Simulation summary

| Formula | System | Method | Remark | Result |
|---|---|---|---|---|
| 6-layer WS2 with stacking order AbA-CaC-AbA-BcB-CaC-AbA | stacking written from the bottom layer up, anion sites capitalized | HSE06 on r2SCAN+rVV10 geometries | not checked against measurements | ⟨φ⟩_2 − ⟨φ⟩_1 (layer averages of the electrostatic potential at the atoms, numbered from the lowest layer) 54.0 mV; ⟨φ⟩_3 − ⟨φ⟩_2 (layer averages of the electrostatic potential at the atoms, numbered from the lowest layer) -48.9 mV; ⟨φ⟩_4 − ⟨φ⟩_3 (layer averages of the electrostatic potential at the atoms, numbered from the lowest layer) -49.6 mV; ⟨φ⟩_5 − ⟨φ⟩_4 (layer averages of the electrostatic potential at the atoms, numbered from the lowest layer) -49.7 mV; ⟨φ⟩_6 − ⟨φ⟩_5 (layer averages of the electrostatic potential at the atoms, numbered from the lowest layer) -54.3 mV |
| a 6-layer stack of BN in Ab Ca Ab Bc Ca Ab stacking | sites lettered from the bottom, anions in capitals | rev-vdW-DF2 | not checked against measurements | ⟨φ⟩_2 − ⟨φ⟩_1 (layer averages of the electrostatic potential at the atoms, numbered from the lowest layer) -102.9 mV; ⟨φ⟩_3 − ⟨φ⟩_2 (layer averages of the electrostatic potential at the atoms, numbered from the lowest layer) 138.0 mV; ⟨φ⟩_4 − ⟨φ⟩_3 (layer averages of the electrostatic potential at the atoms, numbered from the lowest layer) 141.9 mV; ⟨φ⟩_5 − ⟨φ⟩_4 (layer averages of the electrostatic potential at the atoms, numbered from the lowest layer) 140.0 mV; ⟨φ⟩_6 − ⟨φ⟩_5 (layer averages of the electrostatic potential at the atoms, numbered from the lowest layer) 108.0 mV |
| a 3-layer stack of α-In2Se3-type Ga2Se3 (fourfold side down) in AbBcA BcCaB CaAbC stacking | sites lettered from the bottom, anions in capitals | rev-vdW-DF2 with spin-orbit coupling | not checked against measurements; rough, as the gap is nearly or fully closed | ⟨φ⟩_2 − ⟨φ⟩_1 (layer averages of the electrostatic potential at the atoms, numbered from the lowest layer) -555.2 mV; ⟨φ⟩_3 − ⟨φ⟩_2 (layer averages of the electrostatic potential at the atoms, numbered from the lowest layer) -501.1 mV |
| AbA–BcB–AbA–CaC–AbA–BcB-stacked 6-layer WSe2 slab | stacking written from the bottom layer up, anion sites capitalized | r2SCAN+rVV10 | not checked against measurements | ⟨φ⟩_2 − ⟨φ⟩_1 (layer averages of the electrostatic potential at the atoms, numbered from the lowest layer) -38.9 mV; interlayer charge transfer (electrons moving from layer 1 up to layer 2) 1.37 ×10¹² cm⁻²; ⟨φ⟩_3 − ⟨φ⟩_2 (layer averages of the electrostatic potential at the atoms, numbered from the lowest layer) 48.2 mV; interlayer charge transfer (electrons moving from layer 2 up to layer 3) -1.48 ×10¹² cm⁻²; ⟨φ⟩_4 − ⟨φ⟩_3 (layer averages of the electrostatic potential at the atoms, numbered from the lowest layer) 48.4 mV; interlayer charge transfer (electrons moving from layer 3 up to layer 4) -1.49 ×10¹² cm⁻² |